Computed values

At the DFT (r2SCAN) level, a (100) slab of orthorhombic LaPtSi2 in No. 63 shows an E_surf of 1.43 J/m².

At the DFT (r2SCAN) level, a (210) slab of cubic W3Ni2N in No. 213 (spin polarization neglected) shows an E_surf of 3.13 J/m².

At the DFT (r2SCAN) level, a (010) slab of orthorhombic Fe5Ni in No. 65 shows an E_surf of 2.36 J/m².

At the r²SCAN+rVV10 level, the (170) surface of LaCu2Sb2 in Cmcm shows an E_surf of 1.02 J/m².

According to r²SCAN+rVV10, a (100) slab of tetragonal Cu9In11Se20 in No. 82 has an E_surf of 0.63 J/m².

At the DFT (r2SCAN) level, a (102) slab of chalcopyrite CuGaTe2 shows an E_surf of 0.40 J/m².

At the DFT (r2SCAN) level, a (20-1) slab of monoclinic Na5Pd2Tl5 in No. 12 (alt. termination) shows an E_surf of 0.37 J/m².

At the r²SCAN+rVV10 level, a (011) slab of wurtz-kesterite Ag2ZnSiS4 shows an E_surf of 0.46 J/m².

At the DFT (r2SCAN) level, a (0001) slab of trigonal ZnGeTeO6 in No. 149 shows an E_surf of 0.60 J/m².

According to DFT (r2SCAN), a (01-15) slab of rhombohedral Fe4CoAl2 in No. 166 has an E_surf of 2.23 J/m².

According to r²SCAN+rVV10, a (11-21) slab of hexagonal Pd2Au3In3 in No. 189 has an E_surf of 1.10 J/m².

According to DFT (r2SCAN), a (100) slab of orthorhombic Pd2Se in No. 62 has an E_surf of 0.55 J/m².

At the r²SCAN+rVV10 level, a (310) slab of petzite (Ag3AuTe2) (remark: perhaps lowered by a distortion) shows an E_surf of 0.57 J/m².

According to DFT (r2SCAN), the (100) surface of Tc5Si3 in I4/mcm has an E_surf of 2.32 J/m².

At the DFT (r2SCAN) level, a (30-31) slab of hexagonal LuMn3B2 in No. 191 shows an E_surf of 2.30 J/m².

At the r²SCAN+rVV10 level, a (010) slab of orthorhombic BiPS4 in No. 73 shows an E_surf of 0.32 J/m².